First-principles data

Q: What does DD-PBE0 on HSE06 geometries give for the complex formed by a substitutional magnesium impurity at the indium site and a substitutional magnesium impurity at the indium site (MgIn–MgIn) in bixbyite indium oxide (charge -1, spin 1/2, on the In site with 6 O at a mean 2.18 Å and the In site with 6 O at a mean 2.19 Å, about C1 symmetry, nucleus: In with 6 O at 2.14 to 2.24 Å, 4.69 Å from the atom with the most spin) (remark: this charge is never the stable one)?
A: The C_Q(¹¹⁵In) is -84.5 MHz and the ∫(ρ↑ − ρ↓) dV over the atom's Voronoi cell is 0.001 electrons.

Task: estimate the HSE06 hybrid DFT result for the complex formed by a substitutional nitrogen impurity at the oxygen site and a substitutional nitrogen impurity at the oxygen site (NO–NO) in IGZO (InGaZnO4) in P2/m (Ga and Zn ordered in rows, charge +1, spin 1/2, on the O site with 2 Ga and 2 Zn at a mean 1.99 Å and the O site with 2 Ga and 2 Zn at a mean 1.99 Å, about C2h symmetry, nucleus: In with 6 O at 2.17 to 2.22 Å, 5.34 Å from the atom with the most spin, mean of 4 alike).
Answer: C_Q(¹¹⁵In) 135 MHz, quadrupole asymmetry parameter 0.40 and ∫(ρ↑ − ρ↓) dV over the atom's Voronoi cell 0.000 electrons